* MoO3-II (space group P2_1/m), biaxially strained by -1.5% in the (001) plane: MS-B86bl optical absorption threshold at 10 per micron 3.192 eV, optical reflectance for 589 nm light 21.73 %, real part of the complex refractive index at 589 nm 2.746, imaginary part of the refractive index at 589 nm 0.000, real part of the complex refractive index at 193 nm 1.578, imaginary part of the refractive index at 193 nm 1.262 [observed: unstrained MoO3 (Pnma): refractive index = 2.3]
* KNaBa2Br6 (space group R3): HSE06 computed lowest direct band-gap energy E_dir 5.710 eV
* Ni4FeAl5 (space group P4/mmm): MACE-MPA-0 (machine-learned potential) (remark: without LO-TO splitting) highest-frequency Γ mode without LO–TO splitting 334 cm-1
* Sn3Ge12Si (space group P3m1): PBEsol average volume per atom 24.7 A^3/atom
* YInI (space group P-3m1): rev-vdW-DF2 D(E) averaged from about 0.2 eV below to about 0.2 eV above E_F 0.144 states/eV per atom
* C10H10I4N2Pt (space group C2/m): rVV10 average volume per atom 14.5 A^3/atom
* Ti4Ir2Si3Ge (space group Amm2): WC D(E) averaged from about 0.2 eV below to about 0.2 eV above E_F 0.545 states/eV per atom
* In2Si2P3Br3, 2D slab, keeping the Al2Si2P3Br3 lattice: r2SCAN (remark: doubtful) E_vac − E_CBM 4.05 eV
* Cu2HgSnS2Se2 (space group C2): optPBE-vdW (remark: doubtful: it includes the strain energy of another functional's geometry) total energy with respect to the Fmm2-ordered phase 1.090 meV per atom
* ZnMnSi (space group P4/nmm): rVV10 (remark: not the ground state) formation energy -0.09 eV/atom
* In2Ga3P4As (space group Cm), +1% uniaxial strain along [100]: r2SCAN computed lowest direct band-gap energy E_dir 1.172 eV
* Ni3Cd (space group Pmm2): HSE06 computed electronic band gap 0.00 eV
* In3GaTe3Se (space group Cm): r2SCAN formation energy -0.37 eV/atom
* Cs4Hg4Tl4BiSb3 (space group R3m): SOGGA (remark: doubtful: the cell's symmetry or starting geometry may have kept it from a lower structure) D(E) averaged from about 0.4 eV below to about 0.4 eV above E_F 0.518 states/eV per atom
* MnInAl2 (space group I4/mmm): r2SCAN-L computed electronic band gap 0.00 eV
* In4PAs2Sb (space group I-4): PET-OMAD-S (machine-learned potential) (remark: without LO-TO splitting) highest-frequency Γ mode without LO–TO splitting 293 cm-1